Within LAK, the Mg₃P₂ (112̄0) surface (P3̄m1, No. 164) (film 12.4 angstroms in thickness) (remark: doubtful: it includes the strain energy of another functional's geometry) is found to have a surface energy of 0.9 J/m2. In the lab, ZrO2 (monoclinic, P21/c) shows a mean surface energy of 2.9 J/m² (surface enthalpy, hydrated surface, averaged over facets, calorimetry on nanoparticles). Within MACE-MPA-0 (machine-learned potential), the monoclinic ZrO₂ (010) surface (film 13.1 angstroms in thickness) is found to have a surface energy of 2.1 J/m2. the NbW₂MoSi₈ (010) surface (Cmmm, No. 65) (film 4.0 angstroms in thickness) was studied in r²SCAN (remark: doubtful: it includes the strain energy of another functional's geometry), where its surface energy equals 2.4 J/m2. Within GGA-PBEsol, the (110) surface of Ti2ZnSi (Pmmm) (6.8 Å film) is found to have a surface energy of 2.1 J/m2. Within PET-OMat-S (machine-learned potential), the (100) surface of NiPdSi2 (Pmn21) (8.5 Å film) is found to have a surface energy of 1.4 J/m2. Within RPBE, the (100) surface of RuAl2 (I4/mmm) (15.6 Å film) (remark: doubtful: it includes the strain energy of another functional's geometry) is found to have a surface energy of 2.4 J/m2. Within PET-OMAD-S (machine-learned potential), the In₂GaAlAs₄ (010) surface (Cm, No. 8) (film 4.2 angstroms in thickness) is found to have a surface energy of 0.5 J/m2. Within MACE-MPA-0+D3(BJ) (machine-learned potential), the Ga₂Al₂GeO₈ (001) surface (C2/m, No. 12) (film 22.9 angstroms in thickness) is found to have a surface energy of 1.5 J/m2. Within r²SCAN, the Al₂Cu (100) surface (C2/m, No. 12) (film 6.7 angstroms in thickness) (remark: doubtful: it includes the strain energy of another functional's geometry) is found to have a surface energy of 1.0 J/m2. Within r²SCAN, the β-InGaO₃ (001) surface (film 11.9 angstroms in thickness) (remark: doubtful: it includes the strain energy of another functional's geometry) is found to have a surface energy of 1.6 J/m2. Within GGA-PBEsol, the rock-salt PbS (001) surface (Fm3̄m, No. 225) (film 14.6 angstroms in thickness) is found to have a surface energy of 0.3 J/m2. Within PET-OMat-S (machine-learned potential), the TiTaC (112̄0) surface (P3m1, No. 156) (film 9.2 angstroms in thickness) is found to have a surface energy of 2.8 J/m2. the In₂GaSb₂As (010) surface (Imm2, No. 44) (film 13.3 angstroms in thickness) was studied in PET-OMAD-S (machine-learned potential), where its surface energy equals 0.4 J/m2. the AuCuAl₄ (110) surface (Cmme, No. 67) (film 8.8 angstroms in thickness) was studied in GGA-PBEsol, where its surface energy equals 1.0 J/m2. Within GGA-PBEsol, the TiHf₂NbC₄ (010) surface (C2/m, No. 12) (film 7.9 angstroms in thickness) is found to have a surface energy of 3.7 J/m2. the thortveitite-type Cd₂As₂O₇ (110) surface (film 5.5 angstroms in thickness) was studied in r2SCAN+rVV10 (remark: doubtful: it includes the strain energy of another functional's geometry), where its surface energy equals 0.8 J/m2.